Relaxed structures from a DFT study of CH2 adsorbed on Si-terminated Mo3Si(110) precovered with 7.4 CH3 per nm²

They can include metastable forms and reference structures, such as a clean host or a free molecule. Learned potentials proposed many of the starting structures, and made any amorphous part.

A slab (C10H30Mo48Si24), relaxed in rev-vdW-DF2 with the first 32 atoms held:
112
Lattice="11.9807 0 0 -3.9936 11.2955 0 0 0 22.5" pbc="T T F"
Si 5.99 0 6
Si 9.984 1.412 6
Si 1.997 2.824 6
Si 5.99 4.236 6
Si -1.997 5.648 6
Si 1.997 7.06 6
Si 5.99 8.472 6
Si -1.997 9.884 6
Mo 0.499 0.706 6.865
Mo 3.494 0.706 6.865
Mo -0.499 3.53 6.865
Mo 8.486 3.53 6.865
Mo 4.493 6.354 6.865
Mo 7.488 6.354 6.865
Mo 0.499 9.178 6.865
Mo 3.494 9.178 6.865
Mo 7.987 0.706 7.729
Mo 5.99 2.118 7.729
Mo 3.994 3.53 7.729
Mo 1.997 4.942 7.729
Mo 0 6.354 7.729
Mo -1.997 7.766 7.729
Mo 7.987 9.178 7.729
Mo 5.99 10.589 7.729
Mo 1.498 2.118 8.594
Mo 10.483 2.118 8.594
Mo 6.489 4.942 8.594
Mo 9.485 4.942 8.594
Mo 2.496 7.766 8.594
Mo 5.491 7.766 8.594
Mo -1.498 10.589 8.594
Mo 1.498 10.589 8.594
Si 11.977 -0.001 9.423
Si 3.973 1.43 9.444
Si 7.982 2.827 9.435
Si 0.014 4.226 9.423
Si 3.981 5.657 9.422
Si 7.992 7.057 9.434
Si 0.021 8.453 9.445
Si 3.997 9.884 9.424
Mo 9.447 0.662 10.32
Mo 6.506 0.777 10.321
Mo 5.427 3.493 10.338
Mo -1.432 6.389 10.338
Mo -2.513 9.106 10.32
Mo 6.527 9.222 10.319
Mo 2.539 3.638 10.387
Mo 1.456 6.245 10.388
Mo 1.986 0.67 11.085
Mo -0.005 2.12 11.133
Mo 9.987 3.537 11.149
Mo 7.988 4.942 11.079
Mo 5.989 6.347 11.149
Mo 4 7.763 11.133
Mo 2.008 9.213 11.085
Mo 0 10.589 11.147
Mo 4.468 2.008 12.017
Mo 7.563 2.156 11.986
Mo 8.414 7.727 11.984
Mo -0.478 7.87 12.017
Mo 4.448 10.53 11.968
Mo 7.533 10.648 11.967
Mo 0.32 4.697 12.2
Mo 3.677 5.186 12.199
Si 2.005 2.774 12.699
Si 1.991 7.11 12.701
Si 6.022 0.032 12.846
Si 9.961 1.367 12.839
Si 6.027 4.202 12.796
Si 9.947 5.682 12.801
Si 6.015 8.517 12.838
Si -2.028 9.852 12.845
H 3.884 1.849 14.225
C 2.824 2.215 14.335
H 0.138 8.023 14.254
C 0.269 4.565 14.415
C 3.722 5.315 14.415
C 1.201 7.669 14.351
H 7.579 3.363 14.602
H -0.383 3.698 14.605
C 6.615 3.903 14.601
C 9.369 5.946 14.615
H 4.322 6.219 14.609
H 8.399 6.472 14.63
H 2.265 1.352 14.717
C 10.192 1.521 14.737
C 5.797 8.351 14.737
H 1.762 8.537 14.718
C -2.023 10.098 14.752
C 2.032 11.083 14.753
H 1.233 4.359 14.897
H 4.215 4.489 14.94
H -0.176 5.419 14.936
H 2.745 5.464 14.89
H 11.253 1.436 15.022
H 4.744 8.477 15.034
H 9.808 2.479 15.122
H 2.862 3.011 15.087
H 6.764 4.854 15.136
H 9.241 4.987 15.139
H 1.187 6.875 15.107
H 6.145 7.374 15.106
H 2.859 10.425 15.067
H -1.074 10.516 15.119
H 1.087 10.659 15.124
H -2.846 10.76 15.068
H 9.633 0.705 15.221
H 6.183 0.767 15.231
H 5.887 3.293 15.155
H -1.887 6.559 15.17
H -2.184 9.118 15.23
H 6.393 9.138 15.223
